Simulation summary

| formula | space group | case | theory | remark | result |
|---|---|---|---|---|---|
| cubic zinc polonide (ZnPo) | F-43m | - | r²SCAN + SOC | The undoped crystal's own electrons and holes change the coefficient by 10 μV/K or more up to 10¹⁹ per cm³ at 300 K, up to 10¹⁹ at 600 K and up to 10²⁰ at 900 K, and the second set's often at heavier doping and lower temperature too. Those values, of which some even have their sign reversed, hang on the gap, and on giving electrons and holes the same relaxation time. r2SCAN can close a real gap. HSE06 gives these bands no gap | relaxation-time-normalized electrical conductivity of the undoped crystal at room temperature 0.54 ×10¹⁸ per Ω m s; relaxation-time-normalized electrical conductivity of the undoped crystal at 600 K 1.4 ×10¹⁸ per Ω m s; relaxation-time-normalized electrical conductivity of the undoped crystal at 900 K 2.6 ×10¹⁸ per Ω m s |
| cubic BiNiLa | F-43m | at 600 K | DFT (r2SCAN) | - | lattice thermal conductivity κ$_L$ 1.5 W/m-K; isotope-pure lattice thermal conductivity (LTC) 1.5 W/m-K; phonon thermal conductivity for a grain size of 100 nm 1.3 W/m-K; thermal diffusivity α (lattice only) 0.91 mm²/s; volumetric heat capacity at constant volume 1.64 MJ/(m³ K); heat-capacity-weighted mean anharmonic linewidth relative to frequency (%) 5.6 |
| monoclinic Ti$_2$ZnCaO$_6$ | C2/c | - | DFT (r2SCAN) | - | high-frequency dielectric constant ε$_∞$ 3.83; ionic dielectric constant ε$_{ion}$ 8.89; refraction index 1.96; birefringence Δn 0.059; reflectivity below the band gap 0.105; α$_e$ 15.8 Å³ per formula unit |
| SiAsTe3 | R-3 | holes | HSE06 + SOC | - | peak relaxation-time-normalized power factor at room temperature 12 ×10¹⁰ W/(m K² s); peak relaxation-time-normalized power factor at 600 K 26 ×10¹⁰ W/(m K² s); peak relaxation-time-normalized power factor at 900 K 40 ×10¹⁰ W/(m K² s) |
| tetragonal PdCoP | P4/nmm | - | DFT (r2SCAN) | - | vibrational free energy at 50 K 43 meV/atom; vibrational free energy at 100 K 40 meV/atom; vibrational free energy at 200 K 25 meV/atom; vibrational free energy at 298 K 1 meV/atom; vibrational free energy at 600 K -113 meV/atom; vibrational free energy at 1000 K -324 meV/atom |
| monoclinic CoSrP$_2$O$_7$ | P2$_1$/c | at 300 K | r²SCAN+U | - | third-order force as a percentage of the second-order force for classical thermal displacements 14; percent of heat-carrying phonon scattering due to four-phonon processes 8; tunnelling contribution as a percentage of thermal conductivity 15 |
| orthorhombic thallous fluoride (TlF) | Pbcm | holes | r²SCAN + SOC | - | peak relaxation-time-normalized power factor at room temperature 34 ×10¹⁰ W/(m K² s); peak relaxation-time-normalized power factor at 600 K 67 ×10¹⁰ W/(m K² s); peak relaxation-time-normalized power factor at 900 K 79 ×10¹⁰ W/(m K² s) |
| Ba3GeO4 | Pmn21 | - | DFT (r2SCAN) | has imaginary modes | high-frequency dielectric constant ε$_∞$ 4.15; refraction index 2.04; birefringence Δn 0.154; reflectivity below the band gap 0.117; α$_e$ 20.0 Å³ per formula unit; maximum polar-mode LO frequency ω$_{LO}$ 661 1/cm |
| 2H-niobium disulphide | - | - | r²SCAN+rVV10 | - | average on-site IFC (Nb) 258 N/m; average on-site IFC (S) 160 N/m |
| orthorhombic Te$_2$SO$_7$ | Pmn2$_1$ | - | r²SCAN+rVV10 | - | phonon cutoff frequency 1229 1/cm; highest LO phonon frequency at Γ 1228 1/cm; average phonon wavenumber 429 1/cm; Debye temperature from the mean phonon frequency 824 K; widest gap in the phonon density of states 158 1/cm; vibrational energy at 0 K 79.9 meV/atom |
| monoclinic GaCa$_2$SbO$_6$ | P2$_1$/c | at 600 K | DFT (r2SCAN) | - | frequency at which the normalised accumulated lattice thermal conductivity for 100 nm crystallites reaches 50% 93 1/cm; frequency at which the normalised accumulated lattice thermal conductivity for 100 nm crystallites reaches 90% 384 1/cm |
| Na14Mn2O9 | P-3 | - | r²SCAN+U | - | magnetization M 0.40 μB per atom |